Simulation summary

Formula; Space group; System; Method; Result
monoclinic Sr2Sn3O8 (110) surface; C2/m, no. 12; 16.7 Å film; HSE; ionisation energy 6.46 eV
InGa2AlSb4; I-42m; neutral In-on-Al antisite, 32-atom cell, from the pure elements; GGA-PBEsol; E_form 0.20 eV
cubic TiAl12 (001) surface; Im-3, no. 204; 7.6 Å film; GGA-PBEsol; density of states within about 0.2 eV of the Fermi energy 0.413 states/eV per atom
VNi5In; P4/mmm; Zn substituting for Ni (10-fold site), 1 in 20; r²SCAN; substitutional energy 0.43 eV
Ta2TiSi3C6; P3m1; neutral Si vacancy (site 1 of 3), 36-atom cell, from the pure elements; PET-OMat-S (machine-learned potential); E_form 5.34 eV
tetragonal ordered Hf0.5Zr0.5TiAs (100) surface; I4mm, no. 107; 3.7 Å film; GGA-PBEsol; work function Φ 3.82 eV
orthorhombic ordered Mg0.25Zn0.75O (010) surface; Cmcm, no. 63; 7.8 Å film; SevenNet-l3i5 (machine-learned potential); surface energy γ 2.40 J m⁻²
triclinic ordered MgAs0.75P1.25; P1, no. 1; -; GGA-PBEsol; cell volume per atom 24.4 Å³ per atom
tetragonal AgPbSeF; P4/nmm, no. 129; neutral interstitial silver (Ag_i), 32-atom cell; r²SCAN; "calculated largest Eg near the Fermi energy 1.433 eV; calculated E_LUMO − E_HOMO 0.000 eV"
hexagonal Ni7Sn; P-6m2, no. 187; neutral nickel-site vacancy (V_Ni) (site 3 of 3), 24-atom cell; r²SCAN; "density of states within about 0.4 eV of the Fermi energy 1.120 states/eV per atom; near-EF spin polarization -61.38 %; total magnetization of the cell 10.2 μB; largest on-site spin moment 0.838 μB"
tetragonal FePd6Al; P4/mmm, no. 123; thallium at the aluminum position (Tl_Al), 1 in 4; PBEsol+DMFT; "largest persistent d-electron local moment in the paramagnet 2.980 μB; largest instantaneous d-electron local moment 3.084 μB"
trigonal HgSnSe; P3m1, no. 156; -; GGA-PBEsol; wavenumber of the lowest-lying optical phonon at the Brillouin zone centre (negative if imaginary) 71.02 cm-1